Calculated properties

| Crystal | System | Method | Remark | Result |
|---|---|---|---|---|
| amorphous In-Ga-Zn oxide (In:Ga:Zn = 1:3:2) | mean spectrum of 8 random O atoms, defect-free, quenched sample 8, 1 eV broadening, energy scale calibrated to ZnO's measured peak | LAK with a full core hole on r2SCAN geometries | such values missed their lab check; a learned potential made the glass | X-ray absorption onset E_onset at the O K edge (0.25 Mb criterion) 532.38 eV; absorption-weighted mean photon energy ⟨E⟩ at the O K edge from 528 to 548 eV 538.60 eV; O K-edge XAS peak position (1st of 3 peaks) 534.9 eV; E_peak (O K-edge XAS, 2nd of 3 peaks) 537.9 eV; O K-edge absorption peak energy (3rd of 3 peaks) 545.1 eV |
| the aqueous cleavage of the Hf-O bond of Hf(OH)3-OHf(OH)3 (a cluster model of HfO2) by H2PO4⁻ | 3 further explicit waters, etchant at 1 mol/L, a path on which the metal first binds the new group | LC-ωPBE-D3(BJ)/SMD//B3LYP-D4 | this method missed its lab check; the change with temperature is unreliable; the metal has fewer neighbors than in many solids, so may react far more easily than its film; the metal may hold too few waters; ωB97M-V's barriers on metals are below measured ones; forms with a further bridge, which can be much lower, were left out | log10 of the Eyring rate constant per bond (s⁻¹) at 80 °C and 1 M etchant 6.6; log10 of the Eyring rate constant per bond (s⁻¹) at 160 °C and 1 M etchant 7.9 |
| aqueous cleavage of the Sn-O bond of Sn(OH)3-OSn(OH)2CH3 (a cluster model of a tin-oxo resist) by acid hydrolysis with H3O⁺ | 3 additional explicit water molecules, 1 M etchant, hydrolysis | r2SCAN-D4/SMD//B3LYP-D4 | this method missed its lab check; the metal has fewer neighbors than in many solids, so may react far more easily than its film; the metal may hold too few waters; ωB97M-V's barriers on metals are below measured ones; forms with a further bridge, which can be much lower, were left out | Gibbs free energy of activation ΔG‡ at 25 °C for the greatest climb from the reactants or any previously reached minimum 31.6 kJ/mol; log10 of the Eyring rate constant per bond (s⁻¹) at 25 °C and 1 M etchant 7.3 |
| reaction Cu(iPr-amd)* → Cu* + iPr-amd* on Al-terminated θ-CuAl2(001) precovered with 16.4 H per nm² | 1.83 nm² cell, iPr-amd: N,N'-diisopropylacetamidinate | RPBE//rev-vdW-DF2 | the surface itself rearranges; the layer rearranges into a higher form than its reference, and a lower one may exist; may include a further rebuilding of the surface; the barrier may be far too high, as the top wasn't joined to the reactant; no saddle, as the path falls straight to the products | activation energy along the proposed path, from the adsorbed reactant 1.94 eV |